Calculated properties

Formula	Space group	Functional	Remark	Enthalpy of formation [eV atom⁻¹]
Sr3LaNi8	R3m	PBEsol	-	-0.07
HfZr$_{2}$Cu	P4/mmm	PBEsol	-	-0.10
Rb2LiSb	Cmcm	LDA	doubtful: it includes the strain energy of another functional's geometry	-0.49
HfSc$_{2}$PdCu$_{2}$Zn$_{3}$	Amm2	SevenNet-0 (machine-learned potential)	-	-0.42
Cd2Zn3S3Se2	R3m	PET-MAD-S 1.6 (machine-learned potential)	-	-0.86
ZnIn2SeS3	Cm	PET-OMat-S (machine-learned potential)	-	-0.63
Li$_{2}$CuSn$_{2}$	I4$_{1}$/amd	r2SCAN	-	-0.32
Au$_{2}$Ag$_{7}$Ga$_{2}$	C2/m	OFR2	doubtful: it includes the strain energy of another functional's geometry	-0.03
Hf$_{6}$FeCo$_{2}$N$_{6}$	Fmmm	r2SCAN	-	-1.61
GaB4As5	Imm2	r2SCAN	-	-0.07
K2LiRhF6	Fm-3m	LDA	-	-2.62
CdH$_{2}$F$_{4}$	Fddd	HSE06	-	-1.95
MnPtSe$_{4}$	C2/m	MACE-MPA-0 (machine-learned potential)	not the ground state; doubtful: it includes the strain energy of another functional's geometry	-0.41
Y$_{4}$Zr$_{3}$O$_{12}$	R-3	SevenNet-0+D3(BJ) (machine-learned potential)	-	-3.52
VNi$_{3}$	P6$_{3}$/mmc	LDA	doubtful: it includes the strain energy of another functional's geometry	-0.26
CsRb4Br5	I4/mmm	PET-OMat-S (machine-learned potential)	-	-1.88